First-principles data

Q: What does PBEsol give for Eu3Zn6Al3SiGe2 (C2, no. 5)?
A: The cell volume per atom is 18.4 Å3/atom.

Q: What does r²SCAN give for Ni3Co4Al (P4/mmm, no. 123)?
A: The net magnetic moment μ is 1.07 μB/atom.